RPBE//rev-vdW-DF2 gives the reaction W(Cp)* + O* → W(cyclo[CCHCHCHCH])* + OH* on W(110) (remark: this method puts whole depositions too far uphill) a reaction energy (each species adsorbed separately) of 1.61 eV. r²SCAN+rVV10 predicts that the band of the O-H stretch of OH bonded to Hf and Si (one mode per cell) at the reacting site after the step O-H* + Hf(NEtMe)4 → O-Hf(NEtMe)3* + HNEtMe on α-cristobalite SiO2(101) with 4.9 single silanols per nm² (1.6 nm² cell) (remark: the product may have lower forms) has a mean length of the stretching bonds of 0.966 Å and a Cartesian force constant between the bond's two atoms (along the bond) of 47.7 eV/Å². HSE06 on r²SCAN geometries gives a Ga atom (with a share of the trapped electrons; neighbours O at 1.82, 1.90 and 1.91 Å; nearest metal Ga at 2.35 Å; 6.42 Å from the defect) at interstitial H (charge -1; as a hydroxyl; nearest metals Zn at 2.3 Å, Zn at 2.4 Å, Ga at 2.4 Å, Zn at 2.7 Å and Zn at 2.9 Å) in amorphous In-Ga-Zn oxide (In:Ga:Zn = 1:3:6) (remark: such values missed their lab check; a learned potential made the glass; metals trap two of the electrons, and in HSE06 such forms are almost never as stable as charge +1) a quadrupole coupling C_Q of ⁷¹Ga of -24.2 MHz and a field-gradient asymmetry η of 0.53. DFT-r2SCAN gives zinc blende GaN with Zr on 12.5% of the cation sites and compensating vacancies on 4.17% of the cation sites (stress-free, one quasi-random Ga40Zr6N48 cell) (remark: not checked against measurements) a lattice constant a of 4.547 Å. r²SCAN+rVV10//rev-vdW-DF2 gives SiC* → C* + Si* on Al/Rh-terminated RhAl(110) (remark: not checked against measurements) a reaction energy (each species adsorbed separately) of 0.34 eV. HSE06-D3//r²SCAN+rVV10 predicts that SiMe3Cl adsorbed on bare rutile SnO2(110) (coverage 0.78 per nm², reacted: split into SiC3H9 (on O) and Cl (on Sn), 1 Si-Cl bond opened) (remark: not checked against measurements; depends on the slab's thickness; other products may be lower) has a reactive adsorption energy from the gas (negative if exothermic) of -2.83 eV. r²SCAN + Kubo-Greenwood on PBEsol geometries predicts that a random distribution of interstitial carbon in Cu [Fm-3m] (12.0 per 100 lattice sites, atoms at rest, averaged over directions) (remark: not checked against measurements) has a residual resistivity of 98.4 μΩ cm and a residual resistivity per defect concentration of 8.2 μΩ cm per % of sites. rev-vdW-DF2 gives ring-C6 adsorbed on Ru/Si-terminated CsCl-type RuSi(110) (ring-C6: a ring of bare carbon atoms) (remark: this method missed its lab check; the surface itself rearranges) a formation energy (against CH4(g) and H2(g)) of 11.62 eV. DFT-HSE06 predicts that intact In–O bond near the amorphous HfO2/amorphous In2O3 interface (0.5 Å into the amorphous In2O3 from interface 1, total charge 0, reaction: among the atoms of In-O + H2, a step that breaks In-O, In-O, In-O, In-O, In-O, In-O and H-H and forms In-O, In-O, In-O, In-H, In-H, In-O, In-O, In-O and O-H) (remark: one path at one site in one model; may include a change elsewhere in the stack; not checked against measurements) has a reaction energy (final less initial state) of -0.85 eV. r²SCAN on PBEsol geometries predicts that randomly placed Cl atoms on N sites in TiN [Fm-3m] (5.8 per 100 lattice sites, or 12% of the N sites) has a rough share of the projected density of states at the Fermi level (on Ti) of 91 %, a rough share of the projected density of states at the Fermi level (on N) of 8 % and a rough share of the projected density of states at the Fermi level (on Cl) of 1 %. r²SCAN ΔSCF gives a vacancy of O in InGaZnO4 [P2/m] (Ga and Zn ordered in rows, charge +2, on the O site with 1 Ga at 1.94 Å and 3 In at 2.21 to 2.23 Å, atom: In with 5 O at 2.10 to 2.21 Å, 2.4 Å from the defect) (remark: such values missed their lab check, which had only other elements) a core-level In 3d binding-energy shift (relative to the same site in the perfect crystal) of 0.93 eV, a core-level In 3d binding-energy shift (relative to the mean over In's sites in the perfect crystal) of 0.96 eV, an initial-state part of the In 3d shift (relative to the same site in the perfect crystal) of 1.00 eV and a final-state (screening) part of the In 3d shift (relative to the same site in the perfect crystal) of -0.07 eV. r²SCAN-D4//ωB97X-D3(BJ) gives gaseous VOBr2⁻ (triplet, anion of: dibromooxovanadium) (remark: the singlet is spin-contaminated, so the true gap is probably about twice this) an electronic energy of the singlet relative to the triplet of 0.21 eV. PBE0-D3(BJ)//ωB97X-D3(BJ) predicts that the gas-phase EI fragmentation pathway ZrH2Cl2 + e⁻ → ZrH2Cl + Cl⁺ + 2e⁻ (remark: not checked against measurements; a structure keeps a stray imaginary mode) has a thermochemical threshold energy at 0 K of 18.14 eV. r²SCAN ΔSCF on HSE06 geometries gives a Si atom (bonded to 1 O at 1.66 Å and 3 C at 1.88 to 1.90 Å; 0.6 Å into the 4H-SiC from the interface at the Si face (0001) of 4H-SiC) in a stack of atomistic model 3 of SiO2 on the basal planes of 4H-SiC (remark: atoms' shifts narrowly missed their lab check; one small model of the interface; the frozen core made Si's shifts 12% too large in test molecules) a core-level Si 2p binding-energy shift (relative to the mean line inside the 4H-SiC) of 0.66 eV. LAK on r²SCAN geometries gives a Zn atom (bonded to 4 O; 3.74 Å from the defect) at an O vacancy (charge +2; the missing O was bonded to 1 In, 1 Ga and 2 Zn; nearest metals In at 2.3 Å, Zn at 2.4 Å, Zn at 2.5 Å, Ga at 3.1 Å and Zn at 3.2 Å) in amorphous InGaZnO_x (In/Ga/Zn molar ratio 4/1/1) (remark: such values missed their lab check; a learned potential made the glass; includes a lasting rearrangement of the glass) a quadrupole coupling C_Q of ⁶⁷Zn of 29.7 MHz. r²SCAN-D4//ωB97X-D3(BJ) gives the gas-phase dissociation RuH(PF3) → Ru(PF3) + H (remark: not checked against measurements) a bond dissociation energy at 0 K of 2.86 eV.